Calculated properties

r2SCAN molecular dynamics predicts that the recoil ejection of HCl from the surface of hydroxylated monoclinic HfO2(-111), with 2.3 terminal OH and 2.3 bridging OH per nm², then modified (added HCl: 6.1 per nm²) (kick along the outward normal to the group HCl as a whole, which has no covalent bonds to the surface and whose Cl is outermost, 1.31 nm² cell at 0 K, one trajectory after a recoil of 0.3374 eV) has a maximum magnitude of the restoring force acting on the outgoing HCl of 0.19 eV/Å, a height gain of the HCl at peak restoring force of 0.52 Å, a HCl exit angle relative to the normal as it clears the surface of 12 deg, an in-plane centre-of-mass kinetic energy of the HCl group as it comes free of 0.00 eV, a ro-vibrational KE of HCl upon detachment from the surface of 0.00 eV and an E_kin of the slab at the instant the ejected HCl clears the surface of 0.00 eV.